DFT results

With HSE06, we obtain for trigonal BiPoBr (space group P3m1) a calculated least direct gap of 1.17 eV and a calculated band gap with spin-orbit coupling of 0.00 eV. Calculations on monoclinic BaYGaS$_4$ (space group P2$_1$/m) with r2SCAN+rVV10 (remark: elastically unstable) yield an elastic constant (C11) of 95.1 GPa, an elastic constant (C12) of 20.4 GPa, an elastic constant (C13) of 28.1 GPa, an elastic constant (C22) of 77.3 GPa, an elastic constant (C23) of 17.6 GPa and an elastic constant (C33) of 108 GPa. With r2SCAN, we obtain for orthorhombic Mn$_3$Co (space group Immm) an electrons per atom (filled shells, Mn 3d) of 5.6, a band centre from the Fermi level (filled shells, Mn 3d) of -3.30 eV, an electrons per atom (filled shells, Co 3d) of 7.8 and a band centre from the Fermi level (filled shells, Co 3d) of -2.33 eV. Calculations on rhombohedral AgBi$_2$SbO$_6$ (space group R3) with r2SCAN shifted to the HSE06 gap with spin–orbit coupling yield a refractive index at 589 nm (across c) of 2.47 and a refractive index at 589 nm (along c) of 2.39.